First-principles data

monoclinic KCaCrO₄F in C2/c, #15; HSE06; computed E_gap: 4.46 eV
tetragonal AcNiGe₃ in I4mm, #107; PBEsol; bulk modulus B_0: 98 GPa
Lu2AsTe in R-3m; r²SCAN+rVV10; shear elastic modulus: 52 GPa; modulus of elasticity: 128 GPa
Cu2TaNb3O11 in C2/c; r²SCAN+U; mass density: 6.02 g/cm3; formation energy with respect to competing phases: 31 meV atom⁻¹
cubic AgTe₃ in Im-3m, #229; r²SCAN+rVV10; total magnetic moment per atom: 0.00 μB per atom
ScNi2B2C in I4/mmm; isotropic Eliashberg theory in PBEsol; superconducting critical temperature T_c from the isotropic Eliashberg equations: 12.8 K; vs experiment: superconducting temperature 15 K (LuNi2B2C type)
B3 AlSb, temperature: 300, mass of: Al, mass: 50.0; Boltzmann equation in r²SCAN+rVV10, with Al's mass set to 50; relative coherence contribution to the lattice thermal conductivity at 300 K (BTE, r2SCAN, one element's mass changed): 0.53 %; four-phonon scattering fraction for heat-carrying modes at 300 K from the Boltzmann transport equation with r2SCAN and an altered atomic mass for one element: 26.8 %; κ-weighted median phonon MFP at 300 K with mass substitution on one element (Boltzmann transport, r2SCAN meta-GGA): 1077 nm; κ_L along a at 300 K (BTE, r2SCAN, one element's mass modified): 59.68 W/m-K; b-axis lattice thermal conductivity at 300 K (BTE, r2SCAN) with the atomic mass of one element changed: 59.68 W/m-K; lattice thermal conductivity along the c axis at 300 K (BTE, r2SCAN, one element's mass modified): 59.68 W/m-K
CH2ClF in P21; HSE06; computed lowest direct bandgap: 7.74 eV